Simulation summary

formula  symmetry  system  method  remark  result
Nb2NiTaW4  C2/m  biaxially strained by -2% in the (001) plane  PET-OMAD-S (machine-learned potential)  -  energy difference ΔE with respect to the unstrained lattice 14.14 meV atom⁻¹; average in-plane stress (σxx + σyy)/2 (tensile > 0) -7.288 GPa
WS2  -  sheet, +1% biaxial strain in its plane  PBEsol  -  energy difference ΔE with respect to the unstrained lattice 2.983 meV atom⁻¹; mean in-plane stress (σxx + σyy)/2 (negative in compression) 1.792 N/m
OTi6  P-31m  [0001] axis strained by +2%, remaining dimensions unchanged  GFN1-xTB (tight binding)  -  energy difference ΔE with respect to the unstrained lattice 5.983 meV atom⁻¹; stress along the uniaxial loading direction (positive for tension) 4.647 GPa
Se5TeTi2Zr  P3m1  biaxially strained by +1.5% in the (0001) plane  rev-vdW-DF2  -  energy difference ΔE with respect to the unstrained lattice 3.326 meV atom⁻¹; average in-plane stress (σxx + σyy)/2 (tensile > 0) 1.562 GPa
Pd2Co3Pt2Ni  I-4m2  +1.5% biaxial strain in the (100) plane  EAM (force field)  -  energy difference ΔE with respect to the unstrained lattice 3.314 meV atom⁻¹; average in-plane stress (σxx + σyy)/2 (tensile > 0) 2.662 GPa
C3HfNTa4  Cm  -0.5% [100] uniaxial strain  PET-OMAD-S (machine-learned potential)  -  energy difference ΔE with respect to the unstrained lattice 0.295 meV atom⁻¹; stress along the uniaxial loading direction (positive for tension) -1.630 GPa
As2CdGaPd10  Pmmm  biaxially strained by -0.5% in the (100) plane  PET-OMAD-S (machine-learned potential)  -  energy difference ΔE with respect to the unstrained lattice 0.444 meV atom⁻¹; average in-plane stress (σxx + σyy)/2 (tensile > 0) -0.945 GPa
LaCuGa3  I4mm  -1% uniaxial strain along [110]  MACE-MPA-0 (machine-learned potential)  -  energy difference ΔE with respect to the unstrained lattice 0.539 meV atom⁻¹; stress along the uniaxial loading direction (positive for tension) -0.886 GPa
CsGeO6Cl  P312  +1.6% uniaxial strain along [11-20]  PBEsol  -  energy difference ΔE with respect to the unstrained lattice 1.486 meV atom⁻¹; stress along the uniaxial loading direction (positive for tension) 2.232 GPa
fcc iridium  -  under +1.5% shear between [110] and [001]  MEAM (force field)  -  energy difference ΔE with respect to the unstrained lattice 2.678 meV atom⁻¹; σ_shear 4.042 GPa
BaO6SrTaZr  P4/nmm  under +0.75% shear between [001] and [110]  PET-OMat-S (machine-learned potential)  -  energy difference ΔE with respect to the unstrained lattice 0.146 meV atom⁻¹; σ_shear 0.421 GPa
CoGeLa  P4/nmm  biaxially strained by -2.25% in the (001) plane  rVV10  doubtful  energy difference ΔE with respect to the unstrained lattice 8.670 meV atom⁻¹